Simulation summary

Task: estimate the PBEsol result for the (0001) surface of ilmenite CdSnO3 (R-3) (5.0 Å film).
Answer: E_surf 0.6 J m-2

Q: What does CHGNet 0.3.0 (machine-learned potential) give for the (11-20) MoPH surface (P-6m2) (film thickness 7.6 Å)?
A: The E_surf is 1.0 J m-2.

Task: estimate the PBE result for the (0 0 1) β-tin telluride surface (film thickness 15.7 Å) (remark: doubtful: it includes the strain energy of another functional's geometry).
Answer: E_surf 0.2 J m-2

Q: What does LDA give for the (11-20) NaAgClBr surface (R3m) (film thickness 8.1 Å) (remark: doubtful: it includes the strain energy of another functional's geometry)?
A: The E_surf is 0.4 J m-2.

Q: What does r²SCAN give for a (0 0 1)-oriented surface of galena (lead sulfide) (Fm-3m) (film thickness 15.0 Å)?
A: The E_surf is 0.3 J m-2.

Q: What does PBE give for the (100) surface of Zr4PtZn (C2/m) (10.7 Å film) (remark: doubtful: it includes the strain energy of another functional's geometry)?
A: The E_surf is 2.2 J m-2.

Q: What does PET-MAD-S 1.6 (machine-learned potential) give for the (100) surface of TaNbAsP (Imm2) (10.1 Å film)?
A: The E_surf is 2.5 J m-2.

Task: estimate the PBE result for the (1 0 0) TiSnO4 surface (I-4m2) (film thickness 7.6 Å) (remark: doubtful: it includes the strain energy of another functional's geometry).
Answer: E_surf 0.6 J m-2

Q: What does PBEsol give for the (100) surface of VCoSi (Pnma) (11.8 Å film)?
A: The E_surf is 3.5 J m-2.

Task: estimate the r²SCAN result for the (10-10) surface of KSnAs (P63mc) (3.6 Å film).
Answer: E_surf 0.4 J m-2

Task: estimate the PBEsol result for the (1 1 0) ordered W0.6Mo0.4 surface (C2/m) (film thickness 8.4 Å).
Answer: E_surf 3.6 J m-2

Task: estimate the PBEsol+U result for the (0001) ilmenite nickel titanate surface (film thickness 9.2 Å) (remark: doubtful: it includes the strain energy of another functional's geometry).
Answer: E_surf 1.4 J m-2

Task: estimate the r²SCAN result for a (0 0 1)-oriented surface of diiron silicide (Fe2Si) (I4/mmm) (film thickness 17.6 Å) (remark: doubtful: it includes the strain energy of another functional's geometry).
Answer: E_surf 2.3 J m-2

Task: estimate the PET-OMat-S (machine-learned potential) result for a (0 1 0)-oriented surface of copper diselenide (CuSe2) (Pnnm) (film thickness 6.1 Å).
Answer: E_surf 0.1 J m-2

Task: estimate the PBEsol result for the (11-20) BaSrHgAs2 surface (P3m1) (film thickness 6.9 Å).
Answer: E_surf 0.4 J m-2

Task: estimate the PBEsol result for the (001) surface of HfTiO4 (P21) (15.1 Å film).
Answer: E_surf 2.6 J m-2